Computed values

According to r2SCAN meta-GGA, orthorhombic MoCaO4 (space group Cmcm) has an E_f of -2.7 eV/atom. Experimentally, MoCaO4 (I41/a) has a formation enthalpy of -1541.4 kJ/mol (single crystal, 298 K).